Crystal	Space group	System	Functional	Remark	Result	observed
Nb7MoN8	Pmm2	-	PET-OMat-S (machine-learned potential)	-	lowest optical phonon at the zone centre (negative if imaginary) 128.1 cm⁻¹	-
MgS	P63mc	-1.5% biaxial strain in the (11-20) plane	GGA-PBEsol	-	lowest optical phonon at the zone centre (negative if imaginary) 57.22 cm⁻¹; mean electronic relative permittivity 4.154; long-wavelength refractive index (mean over directions) 2.038	unstrained MgS (Fm-3m): refractive index = 2.271 (at 589 nm, 298 K); unstrained MgS (rock-salt, Fm-3m): electronic permittivity = 5.11
AlTi2VO8	I-4	-	PET-MAD-S 1.6 (machine-learned potential)	-	lowest optical phonon at the zone centre (negative if imaginary) 101.9 cm⁻¹	-
Ti3SnO8	Immm	-	GGA-PBEsol	doubtful: two programs disagree under PBEsol	lowest optical phonon at the zone centre (negative if imaginary) -59.16 cm⁻¹	-